Calculated properties

bilayer of MoSSe (Se-Mo-S from the bottom) on MoSSe (S-Mo-Se from the bottom) with its upper layer shifted 5/12 of the cell's long diagonal from AbA AbA stacking, at -2% biaxial strain, sites lettered from the bottom, anions in capitals, AbA BcB is at 1/3 / r²SCAN+rVV10 (remark: not checked against measurements) / ΔE_tot w.r.t. AbA BcB stacking: 6.76 meV per unit cell / interlayer distance between facing atomic planes: 3.399 Å / electrostatic potential jump from the vacuum below to the vacuum above: -18.4 mV
bilayer of H-MoSTe (Te-Mo-S from the bottom) on H-MoSTe (S-Mo-Te from the bottom) in AbA AbA stacking, stacking sequence read from the bottom up, capital letters denote anions / HSE06-D3(BJ) on r²SCAN+rVV10 geometries (remark: not checked against measurements; sensitive to the layer spacing, which this method didn't relax) / ΔE_tot w.r.t. AbA BcB stacking: 137.11 meV per unit cell
bilayer of H-WSTe (S-W-Te from the bottom) midway between AbA BcB and AbA CaC stacking, stacking sequence read from the bottom up, capital letters denote anions / optB86b-vdW (remark: not checked against measurements; rough, as the gap is nearly or fully closed; sensitive to the choice of valence shells) / ΔE_tot w.r.t. AbA BcB stacking: 25.20 meV per unit cell / interlayer distance between facing atomic planes: 3.369 Å